Simulation summary

* H/Si(100)-(2×1) (1 H per dimer atom) vs a-SiO2 (OH density 4.1 nm⁻²), initial uptake of BCl3 with no inhibitor, precursor at 10 Pa: transition-state theory on rev-vdW-DF2//r2SCAN+rVV10 (no better than guessing on published processes) (remark: this method missed its lab check on sticking probabilities; first steps on ideal surfaces, not a film's selectivity; one patch of a glass that a learned potential made; the limits are for a further step that takes 1 s or no time; the slab has a lower form; this approach missed its lab check on selectivity) lower-limit uptake-rate ratio of hydrogen-passivated silicon to SiO2 at 400 °C (log10 scale) -14.9, lower-limit uptake-rate ratio of hydrogen-passivated silicon to SiO2 at 500 °C (log10 scale) -14.5, lower-limit uptake-rate ratio of hydrogen-passivated silicon to SiO2 at 600 °C (log10 scale) -14.3, upper bound on log10 of the ratio of the uptake rate on H-terminated Si to that on SiO2 at 400 °C -5.4, upper bound on log10 of the ratio of the uptake rate on H-terminated Si to that on SiO2 at 500 °C -4.7, upper bound on log10 of the ratio of the uptake rate on H-terminated Si to that on SiO2 at 600 °C -4.1